Calculated properties

formula & case & theory & remark & lattice constant along the M–O chain axis [Å] & lattice constant along the halogen-bridged axis [Å] & out-of-plane distance Δz between the two surface atomic planes [Å] & metal dimerization, long minus short metal-metal distance across the halogen bridges [Å] & σ^2D along the metal–oxygen chain axis (positive if tensile) [N/m] & 2D stress along the halogen-bridging direction, tension positive [N/m] \\
\hline
single-layer NbOCl$_2$ with the NbOI$_2$-type structure & uniaxially strained by -2% along the M–O chains, halogen-bridged direction fixed, relaxation started from a polar structure & LDA & not checked against measurements; it has no polar well & 3.745 & 6.590 & 3.85 & 0.782 & -3.86 & 0.04 \\